Simulation summary

Compound, System, Functional, Remark, Lower bound on the orders of magnitude by which uptake is faster on Cu(111) than on SiOCH at 250 °C, Upper estimate of log10 of the uptake rate on Cu(111) relative to SiOCH at 250 °C
"bare Cu(111) surface versus a methylated amorphous SiO2 surface used to model SiOCH, with 2.8 Si-CH3 and 1.4 OH per nm²", "initial uptake of tricarbonyl(2,3-dimethylbutadiene)ruthenium after the inhibitor 3-hexyne (100 Pa; a layer with a one-molecule gap in each cell wherever it stays), precursor at 10 Pa", transition-state theory on rev-vdW-DF2//r²SCAN+rVV10 (no better than guessing on published processes), "this method missed its lab check on sticking probabilities; first steps on ideal surfaces, not a film's selectivity; one patch of a glass that a learned potential made; the limits are for a further step that takes 1 s or no time; the slab may have a lower form; this approach missed its lab check on selectivity; uptake on Cu(111) is rough; uptake on SiOCH may be too low", -2.6, 2.1